Calculated properties

With DD-r2SCAN, we obtain for an interstitial H atom in beta-Si₃N₄ (#176) (lowest-energy configuration for each charge state) (remark: not checked against measurements) a (+1/−1) charge transition level above the VBM of 3.91 eV, a linear pressure coefficient of ε(+1/-1) − E_VBM of 7 meV/GPa and a pressure derivative of the (+1/-1) level depth below the conduction-band minimum of 7 meV/GPa.
With r2SCAN+rVV10, we obtain for the Mo_2 cluster on α-cristobalite SiO₂(101) (4.9 Si-H/nm²) (no chemical reaction with the support) (remark: this method missed its lab check; rests on an intact structure that is metastable against reacting with the surface) an energy of the heaped or upright form less the flat-lying form of 0.07 eV.
Calculations on the aqueous cleavage of the Hf-O bond of Hf(OH)3-OY(OH)2(H2O) (a cluster model of doped or mixed HfO2) by HF2⁻ (3 extra explicit H2O, [etchant] = 1 M, incoming ligand coordinates to the metal first) with r2SCAN-D4/SMD//B3LYP-D4 (remark: this method missed its lab check; includes the metal's uptake of water; the metal may hold too few waters; forms with a further bridge, which can be much lower, were left out) yield a ΔGRC relative to isolated reactants (T = 25 °C) of -98.3 kJ mol⁻¹, a Gibbs energy of activation Δ‡G for TS1 measured from the isolated reactants (formation of the Hf-F bond, 25 °C) of -70.0 kJ mol⁻¹, a ΔG for forming the first intermediate, with the bond unbroken and a new non-water ligand on the metal, from the separate reactants at 25 °C of -143.9 kJ mol⁻¹, a G(TS2) − G(separated reactants) for H transfer at 25 °C of -115.2 kJ mol⁻¹, a G(INT2) − G(separated reactants) at 25 °C (bond intact, new non-aqua ligand on the metal) of -116.5 kJ mol⁻¹ and a free energy of the product complex with respect to the isolated reactants at 25 °C of -153.5 kJ mol⁻¹.
Calculations on the breaking of the Si-O bond in SiF₃-OB(OH)₃⁻ (a model cluster for borosilicate glass) by HF₂⁻ in aqueous solution (3 additional explicit water molecules, 1 M etchant, associative mechanism) with LC-ωPBE-D3(BJ)/SMD//B3LYP-D4 (remark: this method missed its lab check; continuum solvation is poor at so high a charge) yield a Gibbs free energy of activation ΔG‡ at 25 °C for the greatest climb from the reactants or any previously reached minimum of 41.3 kJ mol⁻¹ and a log10 k (Eyring, per bond, k in s⁻¹, 25 °C, 1 M etchant) of 5.6.